compound; space group; functional; remark; result
CSiGe2; Pmn2_1, #31; HSE06; doubtful: it includes the strain energy of another functional's geometry; formation enthalpy 0.35 eV atom⁻¹
Rb2ReCl6; Fm-3m, #225; r2SCAN; not the ground state; largest atomic spin magnetic moment 2.065 Bohr magnetons